chromatite (calcium chromate), P = 5 GPa by GGA-PBEsol -> Hill shear modulus 27.69 GPa, Young's modulus E in the Hill approximation 76.39 GPa, single-crystal elastic constant C11 197.2 GPa, single-crystal elastic constant C12 41.90 GPa, single-crystal elastic constant C13 63.13 GPa